Calculated properties

Compound & System & Method & Remark & Result \\
\hline
Ge(110):H (1 H per top Ge) & etch step (*Ge)(*GeH)2GeH + Br(g) → (*Ge)(*GeH)2Ge• + HBr(g) (Br• taking H), 1.36 nm² cell & r2SCAN+rVV10 & this method missed its lab check on barriers; a barrierless path may exist; a higher saddle may lie on the way; a lower path may exist; other bonds change too; semilocal DFT tends to lower or remove radicals' barriers; the etchant has already bound at the start; the saddle may be that of another motion & activation barrier (from the start of the path) 0.55 eV; overall barrier (largest rise from any state to a later one, desorption included) 0.55 eV \\
OH-terminated α-Al2O3(0001) with a bridging-OH coverage of 15.3 per nm² & reaction O-H* + Sb(OEt)3 → O-Sb(OEt)2* + EtOH (first ligand exchange), 1.37 nm² cell & r2SCAN+rVV10 & this method missed its lab check on barriers & activation barrier (from the adsorbed state) 0.69 eV; transition-state energy (relative to the separated reactants) -0.59 eV; reverse barrier (from the adsorbed products) 0.03 eV; overall barrier (largest rise from any state to a later one, desorption included) 0.69 eV \\